Computed values

compound; symmetry; system; method; remark; result
NbTi2Mo; Fm-3m, No. 225; -; WC; -; "density of electronic states g(E) within roughly 0.2 eV on either side of the Fermi level 1.874 states/eV per atom; mean magnitude of the group velocity on the Fermi surface 3.881 10⁵ m/s"
α-elemental tin; -; -; vdW-DF3-opt2; -; density of electronic states g(E) within roughly 0.2 eV on either side of the Fermi level 0.083 states/eV per atom
Nb3C2; R-3c, No. 167; -; r2SCAN+SOC; -; density of electronic states g(E) within roughly 0.2 eV on either side of the Fermi level 0.504 states/eV per atom
InLaYAl; F-43m; -; GGA-PBEsol; -; "density of electronic states g(E) within roughly 0.2 eV on either side of the Fermi level 0.468 states/eV per atom; mean magnitude of the group velocity on the Fermi surface 4.356 10⁵ m/s"
Zr2CO; R-3m, No. 166; uniaxial [0001] strain of +1%; LDA; -; "density of electronic states g(E) within roughly 0.2 eV on either side of the Fermi level 0.302 states/eV per atom; mean magnitude of the group velocity on the Fermi surface 6.451 10⁵ m/s; strain energy per atom 0.896 meV/atom; uniaxial tensile stress (negative in compression) 2.488 GPa"
MgNb2B6; P6/mmm, No. 191; -; HSE06; -; density of electronic states g(E) within roughly 0.2 eV on either side of the Fermi level 0.126 states/eV per atom
SrPt3Si2; P6/mmm; -; HSE06; doubtful; density of electronic states g(E) within roughly 0.2 eV on either side of the Fermi level 0.409 states/eV per atom
Ge3Sn3C2; R3m, No. 160; -; optB88-vdW; -; density of electronic states g(E) within roughly 0.2 eV on either side of the Fermi level 0.195 states/eV per atom
FeSi-type PtAl; -; -1.6% (111) biaxial strain; r²SCAN; -; "density of electronic states g(E) within roughly 0.2 eV on either side of the Fermi level 0.186 states/eV per atom; strain energy per atom 7.678 meV/atom; avg. in-plane stress (+ = tension) -5.407 GPa"
ZrTiSe2Te2; P3m1, No. 156; uniaxial [11-20] strain of +1%; OFR2; -; density of electronic states g(E) within roughly 0.2 eV on either side of the Fermi level 0.305 states/eV per atom
RuPdZn2; P4/mmm, No. 123; -; HSE06; -; "density of electronic states g(E) within roughly 0.2 eV on either side of the Fermi level 0.686 states/eV per atom; mean magnitude of the group velocity on the Fermi surface 3.792 10⁵ m/s"
LuAl2Si2; P-3m1, No. 164; -1.6% (0001) biaxial strain; r²SCAN; -; "density of electronic states g(E) within roughly 0.2 eV on either side of the Fermi level 0.295 states/eV per atom; strain energy per atom 5.249 meV/atom; avg. in-plane stress (+ = tension) -2.813 GPa"
HfTi2Cu3; P-3m1, No. 164; lattice fixed to that of HfTi2Zn3; r2SCAN+D3(BJ); -; "density of electronic states g(E) within roughly 0.2 eV on either side of the Fermi level 0.623 states/eV per atom; spin polarization ratio near the Fermi energy 6.51 %; maximum site-projected spin moment 0.937 Bohr magnetons"
In2AlAs3; Cm, No. 8; -; GGA-PBEsol; -; density of electronic states g(E) within roughly 0.2 eV on either side of the Fermi level 0.390 states/eV per atom
MgRh5; P-62m, No. 189; +2% biaxial strain in (0001), no Poisson relaxation; N12; -; "density of electronic states g(E) within roughly 0.2 eV on either side of the Fermi level 1.393 states/eV per atom; strain energy per atom 15.87 meV/atom; avg. in-plane stress (+ = tension) 8.442 GPa"
LaAuGa6; P4/mmm, No. 123; -1% (100) biaxial strain; r²SCAN; -; "density of electronic states g(E) within roughly 0.2 eV on either side of the Fermi level 0.244 states/eV per atom; strain energy per atom 1.577 meV/atom; avg. in-plane stress (+ = tension) -1.322 GPa"